{"compound": "2×1-reconstructed (100) face of silicon with one hydrogen atom chemisorbed on every dimer atom", "system": "band of the bend of CH bonded to two C and Ru (mixed with the C-C stretch of CH bonded to two C and Ru; the 3rd highest in wavenumber of 6 such; 2 modes per cell) at the reacting site after the step Si-H* + RuCp2 → Si-Ru(C5H5)* + CpH, in-plane cell area of 1.2 nm²", "method": "r²SCAN+rVV10", "remark": "not checked against measurements; this method's intensities are noisy on Si and Ge, and weak ones by twofold or more; the product may have lower forms", "infrared intensity (per cell, field normal to the surface) [km/mol]": 0.1}
{"compound": "amorphous SiO2 slab bearing 4.1 OH per square nanometer of surface", "system": "band of the symmetric C-H stretch of CH3 bonded to O (2 modes per cell) at the reacting site after the step O-H* + SiPh(OMe)3 → O-SiPh(OMe)2* + MeOH, in-plane cell area of 1.5 nm²", "method": "r²SCAN+rVV10", "remark": "not checked against measurements; one small patch, and a learned potential made the glass; the product may have lower forms", "infrared intensity (per cell, field normal to the surface) [km/mol]": 25}
{"compound": "β-Si3N4(0001) surface terminated with 6.0 NH2 and 6.0 NH per nm²", "system": "band of the rock of NH2 bonded to Si (the higher in wavenumber of 2 such; one mode per cell) at the reacting site after the step N-H* + HfCp(NMe2)3 → N-Hf(C5H5)(NMe2)2* + HNMe2, in-plane cell area of 1.5 nm²", "method": "rev-vdW-DF2", "remark": "not checked against measurements; the product may have lower forms", "infrared intensity (per cell, field normal to the surface) [km/mol]": 3.3}